When triclinic Li2C6H4O8S2·2H2O (P-1) is calculated with r²SCAN+rVV10, the slope of ω(P) for the highest-energy phonon is -20.9 cm-1/GPa, the Grueneisen coefficient of the highest-lying vibrational mode is -0.15, the min. Grüneisen γ (modes ≥ 50 cm-1) is -0.54 and the B is 25 GPa. When Pd2Si (Pnma) is calculated with r²SCAN, the slope of ω(P) for the highest-energy phonon is 4.0 cm-1/GPa, the Grueneisen coefficient of the highest-lying vibrational mode is 1.76, the min. Grüneisen γ (modes ≥ 50 cm-1) is 1.2 and the B is 184 GPa. When rhombohedral N8Sc3Ti5 (R-3m) is calculated with r²SCAN, the slope of ω(P) for the highest-energy phonon is 3.2 cm-1/GPa, the Grueneisen coefficient of the highest-lying vibrational mode is 1.28, the min. Grüneisen γ (modes ≥ 50 cm-1) is 1.07 and the B is 263 GPa. We ran r²SCAN on orthorhombic magnesium orthovanadate (Cmce) and found that its slope of ω(P) for the highest-energy phonon is 3.9 cm-1/GPa, its Grueneisen coefficient of the highest-lying vibrational mode is 0.51, its min. Grüneisen γ (modes ≥ 50 cm-1) is 0.2 and its B is 120 GPa. When InO (I4/mmm) is calculated with r²SCAN, the slope of ω(P) for the highest-energy phonon is 7.6 cm-1/GPa, the Grueneisen coefficient of the highest-lying vibrational mode is 1.39, the min. Grüneisen γ (modes ≥ 50 cm-1) is 0.6 and the B is 96 GPa. When BaYCuFeO5 (P4mm) is calculated with r²SCAN+U, the slope of ω(P) for the highest-energy phonon is 4.2 cm-1/GPa, the Grueneisen coefficient of the highest-lying vibrational mode is 0.71 and the B is 105 GPa. We ran r²SCAN on Ni2In-type AlZr2 and found that its slope of ω(P) for the highest-energy phonon is 4.1 cm-1/GPa, its Grueneisen coefficient of the highest-lying vibrational mode is 1.45, its min. Grüneisen γ (modes ≥ 50 cm-1) is 0.7 and its B is 107 GPa. When orthorhombic GeO4V (Cmmm) is calculated with r²SCAN+U, the slope of ω(P) for the highest-energy phonon is 5.2 cm-1/GPa, the Grueneisen coefficient of the highest-lying vibrational mode is 1.63, the min. Grüneisen γ (modes ≥ 50 cm-1) is -3.7 and the B is 261 GPa.